Calculated properties

With PBEsol, we obtain for the point defect Ge_Si in V₂SiO₅ in I4₁/amd, No. 141 (1 of 4 replaced) (remark: doubtful: the moment doesn't fit the electron count, so bands are partly filled on this k-mesh) a mean density of states in a window of roughly ±0.4 eV centred on E_F of 0.587 states/eV per atom, a spin polarization near the Fermi level of 77.15 %, a net magnetic moment of the simulation cell (spin only) of 13.8 μ_B and a maximum atom-resolved spin moment of 1.429 μ_B. Calculations on a neutral Ge-on-Si antisite in La2Ru2GeSi in P4mm (24-atom cell) with HSE06 yield a mean density of states in a window of roughly ±0.4 eV centred on E_F of 0.564 states/eV per atom. With r²SCAN+D3(BJ)-ATM, we obtain for Na substituting for Ca in CaCuPtGe2 in I-4m2 (1 in 5) a mean density of states in a window of roughly ±0.4 eV centred on E_F of 0.411 states/eV per atom. Calculations on a neutral La-on-Ca antisite in CaLa2SbN in P4/mmm (40-atom cell) with r²SCAN+SOC yield a mean density of states in a window of roughly ±0.4 eV centred on E_F of 0.616 states/eV per atom. Calculations on PtNi₃Ge₂Si₂ in P4mm, No. 99 with vdW-DF-C09 yield a mean density of states in a window of roughly ±0.4 eV centred on E_F of 0.307 states/eV per atom. With PBEsol, we obtain for a neutral Ca-on-Ir antisite in CaIr4Zn8 in I4/mmm (26-atom cell) a mean density of states in a window of roughly ±0.4 eV centred on E_F of 0.419 states/eV per atom. Calculations on a neutral C interstitial in Ta2VMoC2 in P3m1 (24-atom cell) with HSE06 yield a mean density of states in a window of roughly ±0.4 eV centred on E_F of 0.340 states/eV per atom. Calculations on Ta3NbC5 in Cm with PBEsol yield a mean density of states in a window of roughly ±0.4 eV centred on E_F of 0.382 states/eV per atom and an excess enthalpy over a mechanical mixture of I4/m Ta₄C₅ and I4/m Nb₄C₅ of 0.081 meV per atom.